First-principles data

* yttrium copper phosphide YCu3P2 in C2/m: GGA-PBEsol (remark: without LO-TO splitting) maximum zone-center phonon frequency (no LO-TO splitting) 347 cm⁻¹
* intermetallic Ir4Rh4Ni in I4/mmm: GGA-PBEsol (remark: without LO-TO splitting) maximum zone-center phonon frequency (no LO-TO splitting) 227 cm⁻¹
* zinc bismuth oxide ZnBi2O4 in C2/m: GGA-PBEsol (remark: without LO-TO splitting) maximum zone-center phonon frequency (no LO-TO splitting) 500 cm⁻¹
* intermetallic Mg5MnPt6 in Immm: PET-OMat-S (machine-learned potential) (remark: without LO-TO splitting) maximum zone-center phonon frequency (no LO-TO splitting) 327 cm⁻¹
* HfZr2S3Te3 in P1: rVV10 (remark: without LO-TO splitting) maximum zone-center phonon frequency (no LO-TO splitting) 291 cm⁻¹
* intermetallic NiCuSn6 in R-3: SevenNet-0 (machine-learned potential) (remark: without LO-TO splitting) maximum zone-center phonon frequency (no LO-TO splitting) 188 cm⁻¹
* intermetallic Co3Sn4 in R-3m: PET-OMat-S (machine-learned potential) (remark: without LO-TO splitting) maximum zone-center phonon frequency (no LO-TO splitting) 202 cm⁻¹
* Ca2Pd6Sb3 in P-62m: GGA-PBEsol (remark: without LO-TO splitting) maximum zone-center phonon frequency (no LO-TO splitting) 224 cm⁻¹
* intermetallic AgCu4Al3 in P3m1: SevenNet-0 (machine-learned potential) (remark: without LO-TO splitting) maximum zone-center phonon frequency (no LO-TO splitting) 334 cm⁻¹
* SrMgPt2Zn in I-4m2: PET-MAD-S 1.6 (machine-learned potential) (remark: without LO-TO splitting) maximum zone-center phonon frequency (no LO-TO splitting) 287 cm⁻¹
* intermetallic CoPdNi2 in P-6m2: SevenNet-0 (machine-learned potential) (remark: without LO-TO splitting) maximum zone-center phonon frequency (no LO-TO splitting) 297 cm⁻¹
* calcium zinc oxide Ca4ZnO5 in I4: rigid-ion Morse (force field) (remark: without LO-TO splitting) maximum zone-center phonon frequency (no LO-TO splitting) 563 cm⁻¹
* VRhNiZn in P4mm: PET-OMat-S (machine-learned potential) (remark: without LO-TO splitting) maximum zone-center phonon frequency (no LO-TO splitting) 253 cm⁻¹
* radium gold oxide Ra2AuO3 in Immm: GGA-PBEsol (remark: without LO-TO splitting) maximum zone-center phonon frequency (no LO-TO splitting) 485 cm⁻¹
* TiSnPtSe6 in P312: rVV10 (remark: without LO-TO splitting) maximum zone-center phonon frequency (no LO-TO splitting) 212 cm⁻¹
* intermetallic Pd7Cu4Ga in P-3m1: PET-OMAD-S (machine-learned potential) (remark: without LO-TO splitting) maximum zone-center phonon frequency (no LO-TO splitting) 243 cm⁻¹